In2P4SnZn [I-4] by r²SCAN => density 4.63 g/cm³, energy above competing phases 3 meV/atom, cohesive energy 3.20 eV/atom
CoCuGe2Zr2 [P21/m] by r²SCAN => density 7.85 g/cm³, energy above competing phases 2 meV/atom, cohesive energy 5.29 eV/atom, states at Fermi level 0.38 per eV per atom
BaFeSm2Te5 [I4/mcm] by r²SCAN => density 6.55 g/cm³, energy above competing phases 110 meV/atom
S3Tl2 [C2/c] by r²SCAN => density 6.43 g/cm³, energy above competing phases 97 meV/atom, cohesive energy 2.77 eV/atom